According to DFT (PBEsol), Sn₂Nb₅V in P4̄m2 has a mean atomic volume of 18 Å³/atom.
According to SevenNet-0 (machine-learned potential), Nb₂Y₂SiO₉ in C2/m (remark: without LO-TO splitting) has a maximum zone-center phonon frequency (no LO-TO splitting) of 1000 1/cm.